First-principles data

At the LAK level, the (100) facet of GeSi5 [Imm2] (H-terminated 5.8 Å slab) shows an ionisation energy of 5.05 eV. At the HSE06 level, a F_i^0 center in ZnCo2S4 [Fd-3m] (28 atoms/cell) shows a net μ_spin per cell of 1 μB and a largest on-site spin moment of 0.917 μB.